LaAl2As2 (space group P-3m1); rSCAN (remark: doubtful: it includes the strain energy of another functional's geometry); formation enthalpy -0.66 eV atom⁻¹